Calculated properties

## Hf4Ta4GeSi8As3SeS3 (P4mm, #99)
r2SCAN results
calculated density: 8.93 g/cm3
signed distance to the hull of all other phases (positive above): 26 meV per atom
total DOS at the Fermi energy: 0.21 per eV per atom

## CaRu2Ge2 (Fddd)
r2SCAN results
ΔH_f: -0.5 eV atom⁻¹

## fergusonite lutetium orthoniobate
HSE06 results
ΔH_f: -3.3 eV atom⁻¹

## CaNiO3 (P6_322, #182)
r2SCAN results
bulk modulus K: 121 GPa

## Al8P6Te3 (P3m1, #156)
r2SCAN results
calculated E_gap: 0.6 eV

## LiCuCdSiSe4 (I-4)
HSEsol results
calculated E_g^dir: 2.16 eV
calculated energy gap including spin-orbit interaction: 2.08 eV
calculated density: 4.86 g/cm3
signed distance to the hull of all other phases (positive above): 7 meV per atom

## LaTa2N4 (Cmcm, #63)
r2SCAN results
calculated density: 10.63 g/cm3
signed distance to the hull of all other phases (positive above): 2 meV per atom
cohesive energy (E_coh): 7.02 eV atom⁻¹
total DOS at the Fermi energy: 0.18 per eV per atom

## SrCaHf2O6 (Pmn21)
evGW0 from r²SCAN results
minimum direct band gap (evGW0): 7.10 eV

## PtGe2O6 (P2_1/c, #14)
r2SCAN results
magnetization M: 0.0 μB per atom

## Ta3Ni11Te2 (I4/mmm)
r2SCAN results
V/N: 14 Å^3/atom

## Ti13W2O32 (C2)
r²SCAN+rVV10 results
ΔH_f: -3.2 eV atom⁻¹

## Ag3TaTe2Se2 (Cmm2)
an optimally tuned hybrid (PBE-based) results
tuned fraction of short-range exact exchange: 27.5 %
position variance ⟨r²⟩ − ⟨r⟩² of the tuning Wannier function: 3.34 Å²

## cubic rubidium trifluorocadmate (Pm-3m, #221)
r2SCAN results
magnetization M: 0.0 μB per atom

## K3Cu3As2S6 (P-1, #2)
HSE06 results
calculated E_g^dir: 2.82 eV
calculated density: 2.77 g/cm3

## NaTa4Bi (P4/nmm)
r2SCAN results
ΔH_f: 0.0 eV atom⁻¹

## Cs3Ta18W12Sn2Sb4 (C2/m, #12)
r²SCAN+rVV10 results
V/N: 21 Å^3/atom